Computed values

[DFT-PBEsol] Pb2CuWO6 (I4/m): magnetic moment per atom = 0.08 μB/atom
[DFT-PBE] CrMnPBi (P3m1): magnetic moment per atom = 1.20 μB/atom
[DFT-PBE] Y5CoSb3 (P63/mcm): magnetic moment per atom = 0.02 μB/atom
[LAK] Zr4Fe6AlSb (P-3m1), FM state: magnetic moment per atom = 0.75 μB/atom
[DFT (LDA)] PVSe2Te2 (P2/m): magnetic moment per atom = 0.00 μB/atom
[rev-vdW-DF2] CuPb3O4 (Fmm2), in the CuSn3O4 lattice: magnetic moment per atom = 0.00 μB/atom
[TPSS] CoAg (P-6m2): magnetic moment per atom = 0.89 μB/atom
[DFT-PBE] Y4Mn13B4 (Cmmm): magnetic moment per atom = 1.07 μB/atom
[PBE+U] RbAg7Fe2O6 (C2/m): magnetic moment per atom = 0.00 μB/atom
[DFT-PBE] BaMnZn2 (P4/mmm), alternating spin-up and spin-down (110) planes: magnetic moment per atom = 0.00 μB/atom
[DFT-PBEsol] FePt3Ni2 (P2/m): magnetic moment per atom = 0.86 μB/atom
[DFT-PBEsol] ZnFe2Se4 (Fd-3m) (remark: not the ground state): magnetic moment per atom = 0.29 μB/atom
[DFT-PBEsol] Cr2As (P4/nmm), (001) plane strained biaxially by -1% (remark: doubtful): magnetic moment per atom = 0.00 μB/atom
[DFT-PBEsol] SrCaMn2O6 (P4/mmm) (remark: not the ground state): magnetic moment per atom = 0.60 μB/atom
[DFT (LDA)] WVS2Se2 (P-6m2), ε_[1-100] = -1%, uniaxial: magnetic moment per atom = 0.00 μB/atom
[PBE+U] Mn2Au5O6 (P-31m): magnetic moment per atom = 0.00 μB/atom
[DFT-PBE] CaCoO2 (P4/mmm), ε_[100] = -1.6%, uniaxial: magnetic moment per atom = 0.50 μB/atom
[DFT-PBEsol] calcite-type CoCO3, ε_[0001] = +1.5%, uniaxial: magnetic moment per atom = 0.00 μB/atom
[DFT-PBEsol] FePtPd2Ni4 (Pmm2), (010) plane strained biaxially by -0.5%: magnetic moment per atom = 0.79 μB/atom
[PBE+U] SnMnFe3O7 (P63): magnetic moment per atom = 0.00 μB/atom
[DFT (LDA)] calcite-type FeBO3, alternating spin-up and spin-down (0001) planes: magnetic moment per atom = 0.00 μB/atom
[DFT-PBE] Ca2MgOsO6 (Fm-3m): magnetic moment per atom = 0.19 μB/atom
[DFT-PBEsol] CoAgAl2 (P4/mmm), -3.6% biaxial (001) strain at constant perpendicular cell length: magnetic moment per atom = 0.10 μB/atom
[DFT-PBE] TaTiO4 (Cmmm), (100) plane strained biaxially by -1.5%: magnetic moment per atom = 0.11 μB/atom